{"formula": "GeN₄SiSn", "sg": "P2₁/m, No. 11", "xc": "DFT-LDA", "unit-cell parameter a [Å]": 8.089, "unit-cell edge length b [Å]": 3.101, "lattice parameter c [Å]": 8.202, "D_calc [g/cm³]": 5.108, "mean NN distance [Å]": 1.798, "lattice parameter β (conventional cell) [degrees]": 119.5}
{"formula": "Al₆AsP₅", "sg": "P31m, No. 157", "xc": "HSE", "calculated energy band gap [eV]": 2.6}
{"formula": "BaCd₂Sb₂", "sg": "P-3m1, No. 164", "case": "(10-11) facet, t_film = 7.3 Å", "xc": "GGA-PBEsol", "γ_surf [J/m^2]": 0.3}
{"formula": "BeCoFeSi", "sg": "F-43m, No. 216", "case": "(110) facet, t_film = 9.4 Å", "xc": "DFT-LDA", "remark": "doubtful: it includes the strain energy of another functional's geometry", "γ_surf [J/m^2]": 3.1}